Computed values

Calculations on Sc2MgGeSi (Cmmm) with PBE yield a total magnetic moment per atom of 0.00 μB/atom. With r2SCAN, we obtain for lithium monophosphide (LiP) (Pna21) a total magnetic moment per atom of 0.00 μB/atom. Calculations on Rb2Ag3InTe4 (P42/mcm) with r2SCAN+rVV10 yield a total magnetic moment per atom of 0.00 μB/atom. Calculations on octasulfur monoxide (S8O) (Cm) with r2SCAN+D4 yield a total magnetic moment per atom of 0.00 μB/atom. With r2SCAN+rVV10, we obtain for Pb3Cd4Te2I10 (P-3m1) a total magnetic moment per atom of 0.00 μB/atom. With rev-vdW-DF2, we obtain for Bi4GeTe7 (P-3m1) a total magnetic moment per atom of 0.00 μB/atom. Calculations on C2H4B6O7 (C2) with PBE yield a total magnetic moment per atom of 0.00 μB/atom. With r2SCAN, we obtain for MnCo2 (Cmmm) a total magnetic moment per atom of 2.30 μB/atom. Calculations on K2CoH7 (Imm2) with r2SCAN yield a total magnetic moment per atom of 0.00 μB/atom. Calculations on K3TeF (Pm-3m) with r2SCAN+rVV10 yield a total magnetic moment per atom of 0.00 μB/atom. Calculations on LaBeSi (I41md) with r2SCAN yield a total magnetic moment per atom of 0.23 μB/atom. With r2SCAN0, we obtain for calcium hexafluorozirconate (CaZrF6) (Ia-3) a total magnetic moment per atom of 0.00 μB/atom. With r2SCAN, we obtain for ScCoSi (P4/nmm) a total magnetic moment per atom of 0.00 μB/atom. Calculations on CrN (P21/m) with r2SCAN yield a total magnetic moment per atom of 0.00 μB/atom. Calculations on TiRuO4 (I41md) with r2SCAN+rVV10 yield a total magnetic moment per atom of 0.00 μB/atom. With HSE06, we obtain for La3AcO4Cl4 (Pmm2) a total magnetic moment per atom of 0.00 μB/atom. Calculations on NaTl2Bi (P4/mmm) with PBEsol yield a total magnetic moment per atom of 0.00 μB/atom. Calculations on L12 zirconium trialuminide with r2SCAN yield a total magnetic moment per atom of 0.00 μB/atom. Calculations on Cs5AuSe2 (P4/nmm) with r2SCAN yield a total magnetic moment per atom of 0.00 μB/atom. Calculations on Zr2TiPb (P42/mmc) with PBE yield a total magnetic moment per atom of 0.13 μB/atom. With PBE, we obtain for LiTa2B6 (P6/mmm) a total magnetic moment per atom of 0.00 μB/atom. With r2SCAN, we obtain for Eu2PtAsCl (R3m) a total magnetic moment per atom of 2.82 μB/atom. With r2SCAN+rVV10, we obtain for Li2HfS3 (C2/m) a total magnetic moment per atom of 0.00 μB/atom. With r2SCAN+rVV10, we obtain for Cs2BiCl5 (Cmcm) a total magnetic moment per atom of 0.00 μB/atom.